Calculated properties

## BiPd₂ in I4/mmm
r2SCAN results
volume: 18.6 Å³/atom

## Al₁₆Ru₇Zr₆ in Fm3̄m, (111) surface
r2SCAN results
surface energy: 1.95 J/m2